Simulation summary

| Compound | System | Method | Remark | Areal density of contacts from the film's O to the electrode's Si [per nm²] | Shortest length of contacts from the film's O to the electrode's Si [Å] | Mean length of contacts from the film's O to the electrode's Si [Å] | Areal density of contacts from the film's Zr to the electrode's Si [per nm²] | Shortest length of contacts from the film's Zr to the electrode's Si [Å] | Mean length of contacts from the film's Zr to the electrode's Si [Å] |
|---|---|---|---|---|---|---|---|---|---|
| a shorted capacitor of polar (Pca21) Hf0.5Zr0.5O2 (001) between Si-ended CoSi2(001) electrodes | 8 cation planes thick, ordered alloy, fluorite-type CoSi2 strained to fit the film, abrupt single-domain model, polarization counted from cubic fluorite, with 1/2 O added for each outermost cation at its top interface, polarized toward the top interface, at the interface that the polarization points away from | r²SCAN+rVV10 | not checked against measurements; the electrode is strained by up to 5.1% | 7.6 | 1.68 | 1.68 | 11.4 | 3.12 | 3.30 |